Task: estimate the DFT (PBEsol) result for CaAlAsO(11-20) surface [P6_3mc] (t_film = 7.8 Å).
Answer: E_surf 0.85 J/m2